| compound | space group | method | result |
|---|---|---|---|
| TiNiIn5 | P4/mmm | r²SCAN | Ti-3d N(EF) per eV per Ti atom 0.82; Ni-3d N(EF) per eV per Ni atom 0.33; In-5s N(EF) per eV per In atom 0.059; In-5p N(EF) per eV per In atom 0.15 |
| HfZnGa6 | P4/mmm | r²SCAN | Hf-5d N(EF) per eV per Hf atom 0.91; Zn-3d N(EF) per eV per Zn atom 0.010; Ga-4s N(EF) per eV per Ga atom 0.076; Ga-4p N(EF) per eV per Ga atom 0.21 |
| MnPd5Ag2 | I4/mmm | r²SCAN | Mn-3d N(EF) per eV per Mn atom 0.17; Pd-4d N(EF) per eV per Pd atom 0.86; Ag-4d N(EF) per eV per Ag atom 0.078 |
| TlNiPuS3 | Cmcm | r²SCAN | Tl-6s N(EF) per eV per Tl atom 0.003; Tl-6p N(EF) per eV per Tl atom 0.024; Ni-3d N(EF) per eV per Ni atom 0.55; Pu-6d N(EF) per eV per Pu atom 0.057; Pu-5f N(EF) per eV per Pu atom 0.71; S-3p N(EF) per eV per S atom 0.081 |
| TaPd2Ag | P4/mmm | r²SCAN | Ta-5d N(EF) per eV per Ta atom 1.04; Pd-4d N(EF) per eV per Pd atom 0.24; Ag-4d N(EF) per eV per Ag atom 0.064 |
| BaAu2In3 | C2/m | r²SCAN | Ba-5d N(EF) per eV per Ba atom 0.45; Au-5d N(EF) per eV per Au atom 0.077; In-5s N(EF) per eV per In atom 0.069; In-5p N(EF) per eV per In atom 0.39 |
| SrMg4Pt2 | P4_2/mnm | r²SCAN | Sr-4d N(EF) per eV per Sr atom 0.47; Pt-5d N(EF) per eV per Pt atom 0.14 |
| V3CrFe2 | P4/mmm | r²SCAN | V-3d N(EF) per eV per V atom 0.77; Cr-3d N(EF) per eV per Cr atom 0.23; Fe-3d N(EF) per eV per Fe atom 0.28 |
| Hf3Nb3Ru10B4 | Amm2 | r²SCAN | Hf-5d N(EF) per eV per Hf atom 0.13; Nb-4d N(EF) per eV per Nb atom 0.34; Ru-4d N(EF) per eV per Ru atom 0.19; B-2p N(EF) per eV per B atom 0.099 |
| Ag2AuF6 | P2_1/c | r²SCAN | Ag-4d N(EF) per eV per Ag atom 0.40; Au-5d N(EF) per eV per Au atom 0.047; F-2p N(EF) per eV per F atom 0.075 |
| YMg2Pd9 | R-3m | r²SCAN | Y-4d N(EF) per eV per Y atom 0.43; Pd-4d N(EF) per eV per Pd atom 0.78 |
| ZnSnBiSb | R3m | r2SCAN+rVV10 | Zn-3d N(EF) per eV per Zn atom 0.009; Sn-5s N(EF) per eV per Sn atom 0.062; Sn-5p N(EF) per eV per Sn atom 0.055; Bi-6s N(EF) per eV per Bi atom 0.004; Bi-6p N(EF) per eV per Bi atom 0.30; Sb-5s N(EF) per eV per Sb atom 0.018 |
| Pa2InSb3 | P-4m2 | r2SCAN+rVV10 | Pa-6d N(EF) per eV per Pa atom 0.17; Pa-5f N(EF) per eV per Pa atom 1.11; In-5s N(EF) per eV per In atom 0.019; In-5p N(EF) per eV per In atom 0.16; Sb-5s N(EF) per eV per Sb atom 0.006; Sb-5p N(EF) per eV per Sb atom 0.064 |
| LaAuGa | Pnma | r²SCAN | La-5d N(EF) per eV per La atom 0.94; La-4f N(EF) per eV per La atom 0.14; Au-5d N(EF) per eV per Au atom 0.14; Ga-4s N(EF) per eV per Ga atom 0.029; Ga-4p N(EF) per eV per Ga atom 1.06 |
| ScNiIrZn | Pmmm | r²SCAN | Sc-3d N(EF) per eV per Sc atom 0.10; Ni-3d N(EF) per eV per Ni atom 0.19; Ir-5d N(EF) per eV per Ir atom 0.10; Zn-3d N(EF) per eV per Zn atom 0.007 |
| Y5Mg4Cu | P4/mmm | r²SCAN | Y-4d N(EF) per eV per Y atom 1.07; Cu-3d N(EF) per eV per Cu atom 0.11 |
| Ca8Ni2Zn | Cm | r²SCAN | Ca-3d N(EF) per eV per Ca atom 0.56; Ni-3d N(EF) per eV per Ni atom 0.27; Zn-3d N(EF) per eV per Zn atom 0.004 |
| Sc5HfRh6 | Cmmm | r²SCAN | Sc-3d N(EF) per eV per Sc atom 0.34; Hf-5d N(EF) per eV per Hf atom 0.43; Rh-4d N(EF) per eV per Rh atom 0.44 |
| Fe2Rh5Pt5 | C2/m | r²SCAN | Fe-3d N(EF) per eV per Fe atom 0.38; Rh-4d N(EF) per eV per Rh atom 1.15; Pt-5d N(EF) per eV per Pt atom 0.65 |
| LaYMgZn | F-43m | r²SCAN | La-5d N(EF) per eV per La atom 1.70; La-4f N(EF) per eV per La atom 0.17; Y-4d N(EF) per eV per Y atom 1.51; Zn-3d N(EF) per eV per Zn atom 0.020 |
| Ni5Pt4Cu | C2/m | r²SCAN | Ni-3d N(EF) per eV per Ni atom 1.12; Pt-5d N(EF) per eV per Pt atom 0.50; Cu-3d N(EF) per eV per Cu atom 0.26 |
| MgIrO4 | Pnc2 | r²SCAN | Ir-5d N(EF) per eV per Ir atom 0.24; O-2p N(EF) per eV per O atom 0.095 |
| Sc2CoRhGa4 | Amm2 | r²SCAN | Sc-3d N(EF) per eV per Sc atom 0.72; Co-3d N(EF) per eV per Co atom 1.04; Rh-4d N(EF) per eV per Rh atom 0.39; Ga-4s N(EF) per eV per Ga atom 0.034; Ga-4p N(EF) per eV per Ga atom 0.31 |
| MoZnGa2 | I4/mmm | r²SCAN | Mo-4d N(EF) per eV per Mo atom 0.27; Zn-3d N(EF) per eV per Zn atom 0.009; Ga-4s N(EF) per eV per Ga atom 0.001; Ga-4p N(EF) per eV per Ga atom 0.026 |